a collision-limit estimate on CCSD(T)//PBE0-D3(BJ) gives the gas-phase reaction GeCl3(OSiH3) → GeCl2(OSiH3) + Cl (remark: not checked against measurements) a maximum possible log10 k∞ at 200 °C, k∞ in s⁻¹ of -25.2, a maximum possible log10 k∞ at 300 °C, k∞ in s⁻¹ of -17.9 and a maximum possible log10 k∞ at 400 °C, k∞ in s⁻¹ of -12.7.
a collision-limit estimate on CCSD(T)//PBE0-D3(BJ) gives the gas-phase reaction In(OtBu)3 → In(OtBu)2 + OtBu (remark: not checked against measurements) a maximum possible log10 k∞ at 200 °C, k∞ in s⁻¹ of -14.7, a maximum possible log10 k∞ at 300 °C, k∞ in s⁻¹ of -8.5 and a maximum possible log10 k∞ at 400 °C, k∞ in s⁻¹ of -4.1.
a collision-limit estimate on r2SCAN-D4//PBE0-D3(BJ) gives the gas-phase reaction [LiMe]2 → 2 LiMe (remark: not checked against measurements) a maximum possible log10 k∞ at 200 °C, k∞ in s⁻¹ of -3.8, a maximum possible log10 k∞ at 300 °C, k∞ in s⁻¹ of -0.3 and a maximum possible log10 k∞ at 400 °C, k∞ in s⁻¹ of 2.2.
a collision-limit estimate on r2SCAN-D4//PBE0-D3(BJ) predicts that the gas-phase reaction W(NtBu)2Cl2 → W(NtBu)2Cl + Cl (remark: not checked against measurements) has a maximum possible log10 k∞ at 200 °C, k∞ in s⁻¹ of -31.6, a maximum possible log10 k∞ at 300 °C, k∞ in s⁻¹ of -23.0 and a maximum possible log10 k∞ at 400 °C, k∞ in s⁻¹ of -16.9.
a collision-limit estimate on CCSD(T)//PBE0-D3(BJ) gives the gas-phase reaction SnCl2(NH2)2 → SnCl(NH2)2 + Cl (remark: not checked against measurements) a maximum possible log10 k∞ at 200 °C, k∞ in s⁻¹ of -23.1, a maximum possible log10 k∞ at 300 °C, k∞ in s⁻¹ of -16.1 and a maximum possible log10 k∞ at 400 °C, k∞ in s⁻¹ of -11.2.
a collision-limit estimate on ωB97M-V//PBE0-D3(BJ) gives the gas-phase reaction B(NH2)3 → B(NH2)2 + NH2 (remark: not checked against measurements) a maximum possible log10 k∞ at 200 °C, k∞ in s⁻¹ of -40.4, a maximum possible log10 k∞ at 300 °C, k∞ in s⁻¹ of -30.2 and a maximum possible log10 k∞ at 400 °C, k∞ in s⁻¹ of -23.0.
a collision-limit estimate on ωB97M-V//PBE0-D3(BJ) predicts that the gas-phase reaction GeMe3I → GeMe3 + I (remark: not checked against measurements) has a maximum possible log10 k∞ at 200 °C, k∞ in s⁻¹ of -15.9, a maximum possible log10 k∞ at 300 °C, k∞ in s⁻¹ of -10.2 and a maximum possible log10 k∞ at 400 °C, k∞ in s⁻¹ of -6.3.
a collision-limit estimate on ωB97M-V//PBE0-D3(BJ) gives the gas-phase reaction TiH(OMe)3 → TiH(OMe)2 + OMe (remark: not checked against measurements; unsure, as CCSD(T) disagrees) a maximum possible log10 k∞ at 200 °C, k∞ in s⁻¹ of -25.3, a maximum possible log10 k∞ at 300 °C, k∞ in s⁻¹ of -17.4 and a maximum possible log10 k∞ at 400 °C, k∞ in s⁻¹ of -11.9.